Simulation summary

r2SCAN+U predicts that ZnMnO₂ in I4̄2m, no. 121 has a shear modulus μ of 32 GPa and an E of 88 GPa. r²SCAN predicts that TiAu₄ in I4/m, no. 87 has a shear modulus μ of 44 GPa and an E of 121 GPa. r²SCAN predicts that KSrTaTcO6 in Cmmm has a shear modulus μ of 115 GPa and an E of 287 GPa. r²SCAN gives Ag₂CuAsS₄ in I4̄2m, no. 121 a shear modulus μ of 20 GPa and an E of 55 GPa.